DFT results

At the DFT-r2SCAN level, MnCo2Al2Ga2 (space group F222, orthorhombic) (remark: doubtful: it includes the strain energy of another functional's geometry) shows a formation energy of -0.28 eV per atom.
At the DFT-r2SCAN level, Au7Ag2In2 (space group C2/m, monoclinic) (+1% axial strain along [001] at fixed cross-section) shows a density of states within about 0.4 eV of the Fermi level of 0.286 states/eV per atom.